Simulation summary

SevenNet-l3i5 (machine-learned potential) predicts that the (100) surface of MgLaNO (Pca21) (14.2 Å film) has a surface energy of 0.81 J/m².
PBEsol predicts that a scandium-on-strontium substitution in Sr-Ca-La-Ir compound SrCa2LaIr (P4/mmm) (doped with 16.7% scandium) has a density of states within about 0.4 eV of the Fermi level of 0.810 states/eV per atom.
PBEsol predicts that a (110) film of Ru3PtGeSi3 (about 11 Å thick, with Ga for the outermost Si) has a density of states within about 0.2 eV of the Fermi level of 0.368 states/eV per atom.
rVV10 gives an indium-on-tin substitution (site 3 of 4) in S7Se3Sn4Ta (P3m1) (sublattice concentration 1/12) a substitution energy of 0.21 eV.
r2SCAN predicts that the (110) surface of Ta2W2VC5 (I4/mmm) (8.7 Å film) has a calculated band gap of 0.00 eV.
r2SCAN predicts that a (001) slab of florenskyite (FePTi) (slab thickness = 6.7 Å) (remark: doubtful) has a calculated band gap of 0.00 eV.
PBEsol gives the (100) surface of Pb2HfRuO6 (I4/m) (8.5 Å film) a work function of 4.69 eV.
rVV10 gives a sheet of MoS3SeW (C2/m) (1-layer) (remark: doubtful) an ionization potential of 5.57 eV.
r2SCAN gives a phosphorus-on-selenium substitution (site 4 of 4) in Pt5SSe4Te5 (P3m1) (sublattice concentration 1/12) a density of states within about 0.4 eV of the Fermi level of 0.335 states/eV per atom.
MACE-MPA-0 (machine-learned potential) gives a phosphorus-on-nitrogen substitution (site 4 of 4) in C4N4Nb5Ta3 (Cm) (sublattice concentration 1/12) a substitution energy of 1.39 eV.
HSE06 predicts that a neutral Rh vacancy (next to 2 Ir and 10 Rh) in IrRh7 (Fm-3m) (32-atom cell) has a density of states within about 0.4 eV of the Fermi level of 0.917 states/eV per atom.
TASK predicts that magnesium arsenide (MgAs2) (Pna21) has a hole mass (harmonic mean over directions) of 1.045 m_e.
HSE06 gives a silver-on-gold substitution in Au-Cu compound AuCu2 (P63/mmc) (doped with 25% silver) a density of states within about 0.4 eV of the Fermi level of 0.237 states/eV per atom.
HSE06 predicts that a (001) slab of titanium niobium silicide (Ti2NbSi6) (C222) (slab thickness = 19.7 Å) has a work function of 3.76 eV.
PBEsol gives silver cadmium aluminum telluride (AgCd2AlTe4) (I-42m) a volume of 32.0 Å³ per atom.
r2SCAN+SOC predicts that neutral nitrogen at an interstitial site in Sr-Au-Cu-Ga compound Sr2Au3CuGa4 (C222) (30-site supercell, all Δμ = 0 relative to the elemental phases) (remark: doubtful: it includes the strain energy of another functional's geometry) has a formation energy of 0.59 eV.